Q: What does CCSD(T)//ωB97X-D3(BJ) give for the DEA reaction of an isolated In(SiH<sub>3</sub>) molecule yielding In⁻ and neutral SiH<sub>3</sub> (remark: not checked against measurements; an atom's spin-orbit lowering may be too small)?
A: The thermochemical onset at 0 K is 1.72 eV.

Task: estimate the PBEsol result for vacancy-compensated P42/nmc ZrO<sub>2</sub> with 6.25 cation% La and 1.56% of the O sites empty (dopants filling adjacent cation layers in sequence, layer normal along c of the polar phase) (stress-free, Zr30La2O63 cell) (remark: not checked against measurements).
Answer: min(a<sub>pc</sub>, b<sub>pc</sub>, c<sub>pc</sub>) 5.106 Å, intermediate axis length of the pseudocubic unit cell 5.111 Å and max(a<sub>pc</sub>, b<sub>pc</sub>, c<sub>pc</sub>) 5.180 Å

Task: estimate the LAK on r²SCAN geometries result for a Ga atom (bonded to 4 O; 3.81 Å from the defect) at interstitial H (charge +1; as a hydroxyl; nearest metals Ga at 2.4 Å, Ga at 2.5 Å, Ga at 2.5 Å, Ga at 2.6 Å and Zn at 2.8 Å) in amorphous InGaZnO4 of low density (5.24 g/cm³) (remark: such values missed their lab check; a learned potential made the glass).
Answer: ⁷¹Ga quadrupolar coupling constant C_Q 18.7 MHz

Q: What does HSE06 give for a Sn-for-C substitution in 4H-silicon carbide [P6<sub>3</sub>mc] (on the 2b site with 4 Si neighbours at a mean 1.88 Å)?
A: The Sn–Si nearest-neighbour bond length for charge +3 is 2.31 Å, the Δr(Sn) from the lattice site, q = +3 is 0.08 Å, the Sn–Si nearest-neighbour bond length for charge +2 is 2.31 Å, the Δr(Sn) from the lattice site, q = +2 is 0.07 Å, the Sn–Si nearest-neighbour bond length for charge +1 is 2.30 Å and the Δr(Sn) from the lattice site, q = +1 is 0.04 Å.